crystal  space group  method  specific heat at constant volume at 298 K [J/g·K]
UBr₂Cl₂  C2/m  r2SCAN+rVV10  0.255
Ba₃Si₂P₄  C2/c  r2SCAN+rVV10  0.342
Ca₆SnO₈  Fm3̄m  r2SCAN  0.629
ScZrV₂O₆  P1  r2SCAN+U  0.571
SrTb₂O₄  Pnma  r2SCAN  0.314
CuAuAl₂Se₄  I4̄2m  r2SCAN  0.293
Ag2TeO5  Cc  r2SCAN  0.369
matlockite-type barium fluoride bromide  P4/nmm  r2SCAN+rVV10  0.302
BaGdCuSe3  Cmcm  r2SCAN+rVV10  0.244
ZnCrP2O7  P-1  r2SCAN+U  0.621
ScTi2O5  Cc  r2SCAN+U  0.680
Na5MnO4  Pmn21  r2SCAN+U  0.906
Si₃As₄  P4̄3m  r2SCAN  0.401
caesium zirconate  Cmcm  r2SCAN  0.317
BiCuO₃  Pnma  r2SCAN  0.302
BiZnO₃  R3  r2SCAN  0.326